DFT results

Within r2SCAN+rVV10, a slab model of the antipolar orthorhombic Pbca ZrO2 (201) surface (free-standing, 8 cation layers) (indices defined for lattice constants 10.1, 5.3, 5.1 Å, nothing adsorbed) (remark: not checked against measurements) is found to have a surface stress along the cell's 5.26 Å edge (positive if tensile) of -0.91 N/m, a surface stress perpendicular to the cell's 5.26 Å edge (positive if tensile) of 6.96 N/m and a magnitude of the shear surface stress along the cell's 5.26 Å edge of 0.00 N/m.